Computed values

crystal & space group & case & functional & result \\
\hline
TaNiAl$_{2}$ & P4/mmm, no. 123 & - & SevenNet-l3i5 (machine-learned potential) & formation energy -0.45 eV per atom \\
Na$_{3}$MoO$_{3}$F$_{3}$ & R3, no. 146 & He$_\text{i}$ (q = 0), 30-atom cell & hybrid DFT (HSE06) & maximum atomic displacement in the host lattice 0.085 Å \\